Calculated properties

compound & symmetry & functional & E$_f$ [eV/atom] \\
\hline
Nb2Mo3Si & Cmmm & DFT-HSE06 & -0.17 \\